| compound | space group | case | theory | remark | result |
|---|---|---|---|---|---|
| SiO2/Si(001) (model 2) | - | Si atom (bonded to 2 O at 1.61 to 1.62 Å, 1 Cl at 2.04 Å and 1 Si at 2.36 Å; bonded to the added Cl; 0.8 Å into the Si from the interface) at a regular Si-Si bond with added Cl (charge 0; spin moment 1 μB; 1.0 Å into the Si from the interface) in a stack | r2SCAN ΔSCF on HSE06 geometries | atoms' shifts narrowly missed their lab check; one small model of the interface; the mean of any spin-split line; the named bond stays whole, and another breaks; the frozen core made Si's shifts 12% too large in test molecules | Si 2p binding energy shift with respect to the same atom without the defect 0.77 eV |
| nitrided SiO2 film on a 4H-SiC(11-20) substrate | - | Si atom (bonded to 1 H at 1.43 Å and 3 O at 1.61 to 1.63 Å; bonded to the added H; 1.5 Å into the amorphous SiO2 from the interface) at interstitial H (charge -1; 2.4 Å into the amorphous SiO2 from the interface) in a stack | r2SCAN ΔSCF on HSE06 geometries | atoms' shifts narrowly missed their lab check; one small model of the interface; the frozen core made Si's shifts 12% too large in test molecules; includes this model's interface dipole | Si 2p core-level shift relative to the mean binding energy inside defect-free 4H-SiC 1.39 eV |
| 4H-SiC | P63mc | Cl on C's site next to Mg on Si's site, 4H polytype, charge -1, on the C site with 4 Si at 1.88 to 1.90 Å and the Si site with 4 C at 1.88 to 1.89 Å, atom: Si with 3 C at 1.85 Å and 3 Si at 2.46 to 2.48 Å, 2.6 Å from the defect | PBEsol ΔSCF on r2SCAN geometries | such values missed their lab check; the frozen core may make Si's shifts 10 to 20% too large | silicon 2p core-electron binding energy minus its value at the same site in the defect-free lattice -1.27 eV; Si 2p binding energy minus its site-averaged value in the defect-free lattice -1.29 eV |
| HfO2/SiO2 on strained Si0.75Ge0.25(001) lattice-matched in plane to Si | - | Si atom (bonded to 3 O at 1.59 to 1.90 Å and 1 Si at 2.35 Å; bonded to the added O; at the Si0.75Ge0.25/SiO2 interface at the channel's upper face) at a Si dangling bond (backed by one Ge, one O and one Si) with added O (charge +1; 0.2 Å into the Si0.75Ge0.25 from the Si0.75Ge0.25/SiO2 interface at the channel's upper face) in a stack | HSE06 ΔSCF | atoms' shifts narrowly missed their lab check; one small model of the interface; the alloy is an ordered stand-in; the defect has rebonded away from its first site; the frozen core made Si's shifts 12% too large in test molecules | Si 2p binding energy shift with respect to the same atom without the defect 2.13 eV |
| layer of (100)-oriented o-Hf0.5Zr0.5O2 with an amorphous SiO2 underlayer | - | Si atom (bonded to 3 O at 1.60 to 1.68 Å and 1 Si at 2.34 Å; 3.3 Å from the defect's centre; 1.2 Å into the amorphous SiO2 from the interface) at an O vacancy with added Cl (charge -1; 0.1 Å into the amorphous SiO2 from the interface) in a stack | r2SCAN ΔSCF on HSE06 geometries | atoms' shifts narrowly missed their lab check; one small model of the interface; the alloy is an ordered stand-in; includes a wider rearrangement of the stack; atoms move off their sites; the frozen core made Si's shifts 12% too large in test molecules | Si 2p binding energy shift with respect to the same atom without the defect -1.04 eV |
| amorphous SiO2 with an amorphous HfO2 overlayer | - | Si atom (bonded to 1 H at 1.45 Å and 3 O at 1.63 to 1.64 Å; bonded to the added H; 0.6 Å into the amorphous SiO2 from the interface) at interstitial H (charge -1; 1.5 Å into the amorphous SiO2 from the interface) in a stack | r2SCAN ΔSCF on HSE06 geometries | atoms' shifts narrowly missed their lab check; one small model of the interface; the frozen core made Si's shifts 12% too large in test molecules | Si 2p binding energy shift with respect to the same atom without the defect -1.26 eV |
| SiO2 on Si0.75Ge0.25(001) strained to Si | - | Si atom (bonded to 3 Si at 2.32 to 2.36 Å and 1 Ge at 2.39 Å; 3.8 Å from the defect's centre; 7.8 Å into the Si0.75Ge0.25 from the interface) at a Ge vacancy (charge -1; spin moment 1 μB; 7.7 Å into the Si0.75Ge0.25 from the interface) in a stack | PBEsol ΔSCF on HSE06 geometries | atoms' shifts narrowly missed their lab check; one small model of the interface; the alloy is an ordered stand-in; the mean of any spin-split line; the frozen core made Si's shifts 12% too large in test molecules | Si 2p binding energy shift with respect to the same atom without the defect -0.49 eV |